{"formula": "Cu2HgGeTeS3", "sg": "Cm", "xc": "GW (G₀W₀@HSE06)", "quasiparticle renormalization factor Z at the VBM": 0.74, "spectral weight of the quasiparticle peak at the CBM": 0.78}